[OFR2] Si5C in I-4m2, in the unit cell of Ge5C: density of states within about 0.2 eV of the Fermi energy = 0.028 states/eV per atom
[r2SCAN+SOC] W2IrCuAl2 in F222: density of states within about 0.2 eV of the Fermi energy = 0.365 states/eV per atom
[hybrid DFT (HSE06)] YMn2Pb2 in I4/mmm (remark: not the ground state): density of states within about 0.2 eV of the Fermi energy = 0.379 states/eV per atom, spin polarisation in the vicinity of the Fermi level = 5.50 %, maximum site-projected spin moment = 4.415 μB
[PBEsol+SOC] CuCoP in P4/nmm: density of states within about 0.2 eV of the Fermi energy = 0.800 states/eV per atom, maximum site-projected spin moment = 0.004 μB
[DFT (r2SCAN)] SrPt3Si2 in P6/mmm (remark: doubtful): density of states within about 0.2 eV of the Fermi energy = 0.477 states/eV per atom
[r2SCAN+rVV10] PdNi2Zn in P4/mmm: density of states within about 0.2 eV of the Fermi energy = 0.663 states/eV per atom, spin polarisation in the vicinity of the Fermi level = -62.35 %, maximum site-projected spin moment = 0.671 μB
[DFT (r2SCAN)] Sr3MgIn2 in P4/mmm: density of states within about 0.2 eV of the Fermi energy = 0.605 states/eV per atom, direction-averaged Drude plasma frequency = 4.602 eV, ab-plane unscreened plasma frequency = 4.746 eV, intraband plasma frequency ω_p (E ∥ c) = 4.299 eV, direction-averaged ρλ = 16.38 10⁻¹⁶ Ω m², ρ_0λ within the basal plane = 15.86 10⁻¹⁶ Ω m²
[DFT (PBEsol)] La3P2S in P-3m1: density of states within about 0.2 eV of the Fermi energy = 0.307 states/eV per atom, arithmetic mean of the Voigt and Reuss shear moduli = 46.20 GPa, VRH Young's modulus = 116.6 GPa, elastic constant C11 = 141.4 GPa, elastic constant C12 = 44.29 GPa, elastic constant C13 = 60.80 GPa
[DFT (r2SCAN)] MgLaCd2 in R-3m, in the unit cell of MgLaAg2: density of states within about 0.2 eV of the Fermi energy = 0.511 states/eV per atom, Fermi velocity averaged over the Fermi surface = 5.659 10⁵ m/s, direction-averaged Drude plasma frequency = 4.360 eV, ab-plane unscreened plasma frequency = 4.206 eV, direction-averaged ρλ = 15.63 10⁻¹⁶ Ω m², ρ_0λ within the basal plane = 17.65 10⁻¹⁶ Ω m²
[DFT (PBEsol)] Al5Sn in Cmmm: density of states within about 0.2 eV of the Fermi energy = 0.411 states/eV per atom
[DFT (PBEsol)] Mn4Pt3Ni in P4/mmm, on the lattice of Mn4Co3Ni: density of states within about 0.2 eV of the Fermi energy = 0.891 states/eV per atom, spin polarisation in the vicinity of the Fermi level = -1.55 %, maximum site-projected spin moment = 3.307 μB
[DFT (PBEsol)] TaCu2Al3 in P4/mmm, on the lattice of TaCu2Zn3: density of states within about 0.2 eV of the Fermi energy = 0.353 states/eV per atom, direction-averaged Drude plasma frequency = 5.096 eV, ab-plane unscreened plasma frequency = 5.308 eV, intraband plasma frequency ω_p (E ∥ c) = 4.642 eV, direction-averaged ρλ = 12.52 10⁻¹⁶ Ω m², ρ_0λ within the basal plane = 11.63 10⁻¹⁶ Ω m²
[MS1] TiCu2Sn in I4/mmm, in the unit cell of TiPd2Sn: density of states within about 0.2 eV of the Fermi energy = 0.592 states/eV per atom, Fermi velocity averaged over the Fermi surface = 3.570 10⁵ m/s
[optB88-vdW] Ta5Ru in Cmmm, +4.5% uniaxial strain along [100]: density of states within about 0.2 eV of the Fermi energy = 0.764 states/eV per atom
[LAK] ScPdSi in P6_3/mmc (remark: doubtful): density of states within about 0.2 eV of the Fermi energy = 0.463 states/eV per atom
[WC] Hf2Ge in I4/mcm, +4.5% uniaxial strain along [100] (remark: doubtful): density of states within about 0.2 eV of the Fermi energy = 0.375 states/eV per atom
[DFT (PBEsol)] La2Pd2O3N in Fmmm: density of states within about 0.2 eV of the Fermi energy = 0.279 states/eV per atom, arithmetic mean of the Voigt and Reuss shear moduli = 63.61 GPa, VRH Young's modulus = 168.2 GPa, ν_H = 0.322, longitudinal wave speed c_L in a polycrystal = 5.429 km s⁻¹, isotropic aggregate V_S = 2.779 km s⁻¹
[DFT (PBEsol)] V2MoMn in F-43m: density of states within about 0.2 eV of the Fermi energy = 0.545 states/eV per atom, Fermi velocity averaged over the Fermi surface = 4.931 10⁵ m/s, arithmetic mean of the Voigt and Reuss shear moduli = 98.50 GPa, VRH Young's modulus = 261.0 GPa, elastic constant C11 = 446.4 GPa, elastic constant C12 = 149.7 GPa
[WC] TiPd7 in I4/mmm, +2.4% (100) biaxial strain: density of states within about 0.2 eV of the Fermi energy = 0.780 states/eV per atom
[AM05] L21 VNi2Al: density of states within about 0.2 eV of the Fermi energy = 0.973 states/eV per atom, Fermi velocity averaged over the Fermi surface = 2.277 10⁵ m/s
[rSCAN] PtRh2Al4 in Cmmm: density of states within about 0.2 eV of the Fermi energy = 0.310 states/eV per atom
[hybrid DFT (HSE06)] CuPt4 in I4/m, +0.8% (001) biaxial strain: density of states within about 0.2 eV of the Fermi energy = 0.616 states/eV per atom, E_strained − E_unstrained = 0.889 meV per atom, average in-plane stress (tensile positive) = 1.361 GPa
[DFT (PBEsol)] La2Rh3Ge in R-3m: density of states within about 0.2 eV of the Fermi energy = 0.515 states/eV per atom, arithmetic mean of the Voigt and Reuss shear moduli = 36.52 GPa, VRH Young's modulus = 100.6 GPa, elastic constant C11 = 217.4 GPa, elastic constant C12 = 73.20 GPa, elastic constant C13 = 101.3 GPa
[DFT (r2SCAN)] HfTiCu in I4mm, uniaxially strained by +1.5% along [100]: density of states within about 0.2 eV of the Fermi energy = 0.524 states/eV per atom, Fermi velocity averaged over the Fermi surface = 3.393 10⁵ m/s, E_strained − E_unstrained = 1.597 meV per atom, tension-positive uniaxial stress = 1.997 GPa
[hybrid DFT (HSE06)] Pt7Cu in Fm-3m (remark: doubtful): density of states within about 0.2 eV of the Fermi energy = 0.782 states/eV per atom
[BEEF-vdW] 2H-NbS2, -1.2% (0001) biaxial strain: density of states within about 0.2 eV of the Fermi energy = 0.905 states/eV per atom, E_strained − E_unstrained = 4.423 meV per atom, average in-plane stress (tensile positive) = -2.758 GPa
[DFT (r2SCAN)] LaPt4Al3 in R-3m: density of states within about 0.2 eV of the Fermi energy = 0.255 states/eV per atom
[hybrid DFT (HSE06)] BaCdPt2Ga in I-4m2: density of states within about 0.2 eV of the Fermi energy = 0.414 states/eV per atom
[PBEsol+SOC] TiCu2 in Cmcm: density of states within about 0.2 eV of the Fermi energy = 0.569 states/eV per atom
[DFT (r2SCAN)] BaLaCu2Bi2 in P-3m1: density of states within about 0.2 eV of the Fermi energy = 0.459 states/eV per atom
[WC] AgIr7 in P4/mmm, -1.5% (110) biaxial strain: density of states within about 0.2 eV of the Fermi energy = 0.860 states/eV per atom
[r2SCAN+SOC] PbSiGe6 in I-4, +3% (001) biaxial strain: density of states within about 0.2 eV of the Fermi energy = 0.024 states/eV per atom, E_strained − E_unstrained = 15.14 meV per atom, average in-plane stress (tensile positive) = 3.173 GPa